| compound | symmetry | case | functional | remark | result |
|---|---|---|---|---|---|
| AlW | - | thin (001)-oriented layer, about 12 Å thick ({100} on the underlying cubic axes), with Si for the outermost Al | HSE06 | - | work function 4.36 eV |
| AlCuNi₂ | No. 166 | silver replacing nickel (next to 3 Al and 9 Ni), 25% Ag | PBEsol | - | electronic DOS in a window of about ±0.4 eV centered on the Fermi energy 0.924 states/eV per atom; spin polarization ratio near the Fermi energy -17.45 %; net magnetic moment of the simulation cell (spin only) 0.531 μB; maximum site-projected spin moment 0.297 μB |
| rock-salt NbC | Fm-3m | - | rMGGAC | - | electronic DOS in a window of about ±0.4 eV centered on the Fermi energy 0.346 states/eV per atom |
| Al₂NiPt | No. 225 | (110)-oriented surface, 10.5 Å film | LDA | doubtful: it includes the strain energy of another functional's geometry | surface energy σ 1.59 J m⁻² |
| Hf₂La₆Sc | No. 71 | - | PET-OMat-S (machine-learned potential) | - | bulk elastic modulus 33 GPa |
| HfNi₃ | No. 59 | - | r²SCAN | - | a 4.137 Å; b-axis lattice constant 5.201 Å; unit cell dimension c 4.722 Å; calculated density 11.59 g/cm³; mean nearest-neighbor separation 2.510 Å; mean interatomic distance between nickel and its 12 nearest neighbouring atoms 2.615 Å |
| Ga₆SSe₂Te₃ | No. 8 | neutral sulfur antisite on the selenium site (site 1 of 2), 36-atom cell | r2SCAN+D3(BJ) | - | mean outward relaxation of the nearest neighbours around the defect -0.040 Å; maximum change in position of a host atom 0.051 Å |
| Ag₄Mg₈Y | No. 12 | cadmium replacing magnesium (12-fold site), 1 in 16 | SOGGA | - | electronic DOS in a window of about ±0.4 eV centered on the Fermi energy 0.489 states/eV per atom |
| γ-GaSe | - | bismuth replacing gallium (site 1 of 2), 1 in 14 | MACE-MPA-0+D3(BJ) (machine-learned potential) | - | substitutional energy 1.59 eV |
| HgS₂Zr | No. 166 | - | BLYP | doubtful: it includes the strain energy of another functional's geometry | formation energy per atom -1.30 eV atom⁻¹ |
| Br₆LiRb₂Rh | No. 164 | (11-20)-oriented surface, 14.5 Å film | PBEsol | - | CBM depth below vacuum 4.40 eV |
| Ag₂GaGeInO₆ | No. 5 | - | PBEsol | - | electron effective mass 0.39 m₀ |
| F₄FeMg | No. 15 | (001)-oriented surface, 3.6 Å film | r²SCAN | - | magnetic moment 0.67 μB/atom |
| Co2PtAl3 | P4/mmm | (101) surface, 10.7 Å film | MACE-MPA-0 (machine-learned potential) | - | surface energy σ 2.15 J m⁻² |
| W2GeSi3 | Immm | - | PBEsol | - | formation energy per atom -0.32 eV atom⁻¹ |
| BiPdTe | No. 198 | neutral interstitial hydrogen, 24-atom cell | PBEsol | - | electronic DOS in a window of about ±0.4 eV centered on the Fermi energy 0.418 states/eV per atom |
| AuPtRhTi | No. 119 | (100)-oriented surface, 7.9 Å film | PBEsol | - | work function 4.70 eV |
| Ga₄O₈Si | No. 12 | (001)-oriented surface, 15.1 Å film | TM | doubtful: it includes the strain energy of another functional's geometry | surface energy σ 1.66 J m⁻² |
| antifluorite CMg₂ | - | (110)-oriented surface, 11.5 Å film | PBEsol | - | E_vac − E_VBM 4.02 eV |
| MoSe₂Te₂W | No. 164 | bromine replacing tellurium (site 2 of 2), 1 in 16 | LDA | doubtful: it includes the strain energy of another functional's geometry | substitutional energy -0.15 eV |
| Ag₂Al₄CuIr | No. 156 | - | PET-OMat-S (machine-learned potential) | - | single-crystal elastic constant C44 25.11 GPa; Hill-averaged Poisson ratio 0.383; longitudinal acoustic velocity (polycrystalline average) 4.533 km s⁻¹; transverse wave speed cT in a polycrystalline solid 1.977 km s⁻¹; Debye temperature from elastic constants 263.6 K |
| Mn2Pd4SnSb | R-3m | - | r²SCAN | - | electronic DOS in a window of about ±0.4 eV centered on the Fermi energy 0.388 states/eV per atom; spin polarization ratio near the Fermi energy -6.89 %; maximum site-projected spin moment 4.313 μB |
| Cr2Se3 | P-31c | Pt substituting for Cr (site 2 of 3), 1 in 16 | PBEsol | - | substitutional energy 0.90 eV |
| AuCu2Sn3 | P-3m1 | - | PET-MAD-S 1.6 (machine-learned potential) | - | bulk elastic modulus 83 GPa |